DFT results

crystal  space group  system  expt.  functional  remark  result
(0001) Al$_{2}$Li$_{3}$ surface  R-3m, rhombohedral  14.1 Å thin film  -  r2SCAN  -  E$_{vac}$ − E$_{F}$ 4.26 eV
NbVO5  Cm  (010) surface, 5.5 Å film  -  PBEsol  -  electron affinity χ 4.79 eV
Ge4Se3Te  Cmc21  sheet, 2 layers  -  HSE06@PBE  -  ionization energy 4.45 eV
ZrCl$_{4}$  P2/c, monoclinic  -  -  LDA  -  conduction-band effective mass 2.21 m₀
InAuTe$_{2}$  R3m, rhombohedral  Br$_{\mathrm{Te}}$ defect (next to 3 Au and 1 In), on 1 of 14 sublattice sites  -  PBEsol  -  substitution energy 0.18 eV
A15 IrTi$_{3}$  -  Pd$_{\mathrm{Ir}}$ defect, on 1 of 8 sublattice sites  -  PBEsol  -  DOS near E$_{F}$ (about ±0.4 eV) 1.331 states/eV per atom
SnHf$_{2}$S$_{6}$  P-3m1, trigonal  V$_{\mathrm{S}}^{0}$ defect (site 1 of 3), supercell size: 36 atoms  -  LDA  doubtful: the moment doesn't fit the electron count, so bands are partly filled on this k-mesh  net spin magnetization integrated over the cell 0.858 Bohr magnetons; largest atomic spin magnetic moment 0.106 Bohr magnetons
IrCo2Al  Immm  (010) surface, 4.1 Å film  -  PBE  -  E$_{vac}$ − E$_{F}$ 4.77 eV
MoW$_{3}$S$_{6}$Te$_{2}$  Pm, monoclinic  -  -  r2SCAN+D3(BJ)  -  E$_{form}$ -0.75 eV/atom
Ga$_{4}$PAs$_{3}$  I-42m, tetragonal  V$_{\mathrm{As}}^{0}$ defect (site 2 of 2), 32-site supercell, all Δμ = 0 relative to the elemental phases  -  SevenNet-0 (machine-learned potential)  -  E$_{f}$ 2.59 eV
ZnBeO$_{2}$  P3m1, trigonal  Cd$_{\mathrm{Zn}}$ defect, on 1 of 9 sublattice sites  -  PBEsol+D3  doubtful: it includes the strain energy of another functional's geometry  substitution energy 1.91 eV
Ga$_{2}$In$_{4}$As$_{3}$Sb$_{3}$  Cm, monoclinic  -  -  PBE+D3(BJ)  -  DOS near E$_{F}$ (about ±0.4 eV) 0.078 states/eV per atom
(1 1 0) B1 NaBr surface  -  6.3 Å thin film  bulk NaBr (rock-salt, Fm-3m): band gap = 7.5 eV (approximate)  HSE06  -  calculated direct band gap 4.583 eV
GaSb  -  (110) film, ~9 Å thick, outermost Sb replaced by P  -  PBE  -  electron affinity χ 4.55 eV
InGaAl2N4  Cm  -  -  PBE0  -  calculated largest gap near E$_{F}$ 3.510 eV; calculated HOMO-LUMO gap 3.510 eV
In$_{2}$SeS  P-3m1, trigonal  V$_{\mathrm{S}}^{0}$ defect, 32-site supercell, all Δμ = 0 relative to the elemental phases  -  PBE+D3  doubtful: it includes the strain energy of another functional's geometry  E$_{f}$ 2.46 eV
WGe$_{2}$  I4/mmm, tetragonal  H$_{\mathrm{i}}^{0}$ defect, supercell size: 27 atoms  -  PBEsol  -  largest displacement magnitude among host-lattice atoms 0.172 Å
(11-20) Cd$_{2}$AsCl surface  P3m1, trigonal  9.0 Å thin film  -  HSE06  -  electron affinity χ 4.08 eV
(1 1 1) Cu3Au-type InLa$_{3}$ surface  -  11.7 Å thin film  -  PBE  doubtful  DOS near E$_{F}$ (about ±0.2 eV) 1.369 states/eV per atom
Cd$_{8}$S$_{4}$Se$_{3}$Te  Pm, monoclinic  P$_{\mathrm{Se}}$ defect (site 1 of 3), on 1 of 6 sublattice sites  -  PBE  -  unit-cell edge length a 7.494 Å; lattice constant b 4.250 Å; lattice constant c 14.40 Å; mean dopant-site bond length (CN = 4) 2.520 Å; ΔV$_{atom}$/V$_{atom}$ -1.047 %
rock-salt CsCl  Fm-3m  (110) surface, 17.5 Å film  -  PBE  -  average nearest-neighbor distance 3.459 Å; film thickness measured between the outermost atomic centers 14.80 Å; minimum interatomic distance 3.407 Å
(0 1 0) PbSnSi$_{4}$Ge$_{6}$ surface  Cm, monoclinic  18.3 Å thin film  -  PBEsol  -  surface energy 1.09 J/m2
SnSiO4  P-421m  -  -  MACE-MPA-0 (machine-learned potential)  -  mean atomic volume 10.2 Å³/atom
Hf3TiN2  Amm2  -  -  PBEsol  -  mean atomic volume 14.4 Å³/atom
MoSe$_{2}$  -  sheet, with -1% equibiaxial strain applied in the sheet plane  -  HSE06@PBE  -  electron affinity χ 3.35 eV
CrFeAl2  P4/mmm  W substituting for Cr, 1 in 8  -  LDA  -  unit-cell edge length a 2.835 Å; lattice constant c 6.066 Å; mean dopant-site bond length (CN = 14) 2.770 Å; ΔV$_{atom}$/V$_{atom}$ 0.897 %
MoVS$_{2}$Se$_{2}$  P3m1, trigonal  As$_{\mathrm{S}}$ defect (next to 3 Mo), on 1 of 8 sublattice sites  -  LDA  -  DOS near E$_{F}$ (about ±0.4 eV) 0.466 states/eV per atom; spin polarization near the Fermi level -13.23 %; net spin magnetization integrated over the cell 2.464 Bohr magnetons; largest atomic spin magnetic moment 0.646 Bohr magnetons
rock-salt InSe  Fm-3m  -  -  SCAN  -  DOS near E$_{F}$ (about ±0.4 eV) 0.451 states/eV per atom
(0001) A-type Y$_{2}$O$_{3}$ surface  P-3m1, trigonal  5.9 Å thin film  -  PBEsol  -  ionization energy 6.41 eV
(11-20) HgBaO$_{2}$ surface  R-3m, rhombohedral  6.3 Å thin film  -  PBE  -  calculated direct band gap 2.079 eV
(0 0 1) Ti$_{2}$FeS$_{2}$Se$_{2}$ surface  C2/m, monoclinic  10.5 Å thin film  -  PBEsol  doubtful  DOS near E$_{F}$ (about ±0.2 eV) 0.525 states/eV per atom
low quartz (SiO$_{2}$)  -  (0001) surface, 11.0 Å thin film  SiO2 (quartz, P3121): mean surface energy = 0.78 J/m² (powder)  r2SCAN  doubtful: it includes the strain energy of another functional's geometry  surface energy 2.50 J/m2